compound & symmetry & case & functional & remark & result \\
\hline
monoclinic HfO2 & P21/c, #14 & complex of an O vacancy and Hf-site Y, in its lowest form at each charge & HSE06 & the supercell may bias an open shell's anisotropy; its two charges lie on unlike sites or axes; not checked against measurements & (0/-1) charge transition level above the VBM at -1.5% hydrostatic volume change 4.533 eV; (0/-1) charge transition level above the VBM at +1.5% hydrostatic volume change 4.522 eV; (0/-1) charge transition level above the VBM at -2% biaxial strain in the (001) plane 4.661 eV; (0/-1) charge transition level above the VBM at +2% biaxial strain in the (001) plane 4.443 eV; CTL (0/-1) referenced to the valence band edge at -1% strain, uniaxial loading along [100] 4.547 eV; CTL (0/-1) referenced to the valence band edge at +1% strain, uniaxial loading along [100] 4.497 eV \\
wurtzite ZnO & P63mc, #186 & complex of a Zn vacancy and Zn-site In, in its lowest form at each charge & HSE06 & not checked against measurements & (0/-1) charge transition level above the VBM at -1.5% hydrostatic volume change 0.824 eV; (0/-1) charge transition level above the VBM at +1.5% hydrostatic volume change 0.882 eV; (0/-1) charge transition level above the VBM at -2% biaxial strain in the (001) plane 0.847 eV; (0/-1) charge transition level above the VBM at +2% biaxial strain in the (001) plane 0.866 eV; ε(0/-1) − E_VBM for the lowest-energy orientation under [100] uniaxial stress at -1% strain 0.841 eV; ε(0/-1) − E_VBM for the lowest-energy orientation under [100] uniaxial stress at +1% strain 0.843 eV \\
c-Si & - & complex of a substitutional Sn atom and a substitutional Au atom, in its lowest form at each charge & HSE06 & the spin is unsure & (0/-1) charge transition level above the VBM at -1.5% hydrostatic volume change 0.766 eV; (0/-1) charge transition level above the VBM at +1.5% hydrostatic volume change 0.774 eV; defect level (0/-1) above Ev with -2% biaxial strain in the (001) plane, in the energetically preferred orientation 0.730 eV; defect level (0/-1) above Ev with +2% biaxial strain in the (001) plane, in the energetically preferred orientation 0.563 eV; ε(0/-1) − E_VBM for the lowest-energy orientation under [110] uniaxial stress at -1% strain 0.652 eV; ε(0/-1) − E_VBM for the lowest-energy orientation under [110] uniaxial stress at +1% strain 0.767 eV \\
4H-SiC & - & complex of Si-site Be and Si-site Al, in its lowest form at each charge & HSE06 & the spin is unsure; its two charges lie on unlike sites or axes; not checked against measurements & (0/-1) charge transition level above the VBM at -1.5% hydrostatic volume change 0.314 eV; (0/-1) charge transition level above the VBM at +1.5% hydrostatic volume change 0.307 eV; (0/-1) charge transition level above the VBM at -2% biaxial strain in the (001) plane 0.212 eV; (0/-1) charge transition level above the VBM at +2% biaxial strain in the (001) plane 0.314 eV; ε(0/-1) − E_VBM for the lowest-energy orientation under [100] uniaxial stress at -1% strain 0.227 eV; ε(0/-1) − E_VBM for the lowest-energy orientation under [100] uniaxial stress at +1% strain 0.296 eV \\
beta-Ga2O3 & C2/m & Ge on Ga's site next to Mg on Ga's site, in its lowest form at each charge & HSE06 & the supercell may bias an open shell's anisotropy; not checked against measurements & (+1/0) charge transition level above the VBM at -1.5% hydrostatic volume change 0.459 eV; (+1/0) charge transition level above the VBM at +1.5% hydrostatic volume change 0.517 eV; (+1/0) charge transition level above the VBM at -2% biaxial strain in the (001) plane 0.326 eV; (+1/0) charge transition level above the VBM at +2% biaxial strain in the (001) plane 0.575 eV; CTL (+1/0) referenced to the valence band edge at -1% strain, uniaxial loading along [100] 0.445 eV; CTL (+1/0) referenced to the valence band edge at +1% strain, uniaxial loading along [100] 0.532 eV \\
α-Al2O3 & - & complex of Al-site Mg and Al-site Mg, in its lowest form at each charge & HSE06 & the spin is unsure; the supercell may bias an open shell's anisotropy; not checked against measurements & (+1/0) charge transition level above the VBM at -1.5% hydrostatic volume change 0.153 eV; (+1/0) charge transition level above the VBM at +1.5% hydrostatic volume change 0.218 eV; ε(+1/0) − E_VBM for the lowest-energy orientation under [100] uniaxial stress at -1% strain 0.149 eV; ε(+1/0) − E_VBM for the lowest-energy orientation under [100] uniaxial stress at +1% strain 0.188 eV \\
hafnon (HfSiO4) & - & complex of Si on the Hf site and Si-site P, in its lowest form at each charge & HSE06 & the supercell may bias an open shell's anisotropy; not checked against measurements & (+1/0) charge transition level above the VBM at -1.5% hydrostatic volume change 5.255 eV; (+1/0) charge transition level above the VBM at +1.5% hydrostatic volume change 4.787 eV; (+1/0) charge transition level above the VBM at +2% biaxial strain in the (001) plane 4.365 eV; ε(+1/0) − E_VBM for the lowest-energy orientation under [100] uniaxial stress at -1% strain 5.134 eV; ε(+1/0) − E_VBM for the lowest-energy orientation under [100] uniaxial stress at +1% strain 4.866 eV \\